{"compound": "gaseous RhCp(C2Me2)", "system": "name: (2-butyne)(cyclopentadienyl)rhodium", "method": "binary-encounter-Bethe (BEB) theory on Hartree-Fock orbitals with an ωB97M-V threshold", "remark": "not checked against measurements; Hartree-Fock's electronic state may differ from DFT's", "total electron ionization cross section at 8 eV [Å²]": 0.0696, "total electron ionization cross section at 10 eV [Å²]": 0.832, "total electron ionization cross section at 12 eV [Å²]": 2.16, "total electron ionization cross section at 15 eV [Å²]": 4.62, "total electron ionization cross section at 20 eV [Å²]": 9.96, "total electron ionization cross section at 30 eV [Å²]": 17.8}
{"compound": "gaseous Mo(PhEt)2", "system": "name: bis(ethylbenzene)molybdenum", "method": "binary-encounter-Bethe (BEB) theory on Hartree-Fock orbitals with an ωB97M-V threshold", "remark": "not checked against measurements; Hartree-Fock's electronic state may differ from DFT's", "total electron ionization cross section at 8 eV [Å²]": 3.53, "total electron ionization cross section at 10 eV [Å²]": 5.76, "total electron ionization cross section at 12 eV [Å²]": 8.42, "total electron ionization cross section at 15 eV [Å²]": 12.9, "total electron ionization cross section at 20 eV [Å²]": 21.7, "total electron ionization cross section at 30 eV [Å²]": 34.4}
{"compound": "gaseous Al(O2CH)2", "system": "name: bis(formato)aluminium", "method": "binary-encounter-Bethe (BEB) theory on Hartree-Fock orbitals with an ωB97M-V threshold", "remark": "not checked against measurements", "total electron ionization cross section at 8 eV [Å²]": 0.0985, "total electron ionization cross section at 10 eV [Å²]": 0.475, "total electron ionization cross section at 12 eV [Å²]": 0.795, "total electron ionization cross section at 15 eV [Å²]": 1.37, "total electron ionization cross section at 20 eV [Å²]": 3.03, "total electron ionization cross section at 30 eV [Å²]": 6.33}
{"compound": "gaseous Pt(acac)", "system": "name: (acetylacetonato)platinum", "method": "binary-encounter-Bethe (BEB) theory on Hartree-Fock orbitals with an ωB97M-V threshold", "remark": "not checked against measurements; Hartree-Fock's electronic state may differ from DFT's", "total electron ionization cross section at 8 eV [Å²]": 0.0548, "total electron ionization cross section at 10 eV [Å²]": 0.440, "total electron ionization cross section at 12 eV [Å²]": 1.43, "total electron ionization cross section at 15 eV [Å²]": 3.26, "total electron ionization cross section at 20 eV [Å²]": 7.30, "total electron ionization cross section at 30 eV [Å²]": 13.5}
{"compound": "gaseous CaMe", "system": "name: methylcalcium", "method": "binary-encounter-Bethe (BEB) theory on Hartree-Fock orbitals with an ωB97M-V threshold", "remark": "not checked against measurements", "total electron ionization cross section at 8 eV [Å²]": 1.81, "total electron ionization cross section at 10 eV [Å²]": 3.04, "total electron ionization cross section at 12 eV [Å²]": 4.07, "total electron ionization cross section at 15 eV [Å²]": 5.45, "total electron ionization cross section at 20 eV [Å²]": 7.11, "total electron ionization cross section at 30 eV [Å²]": 8.58}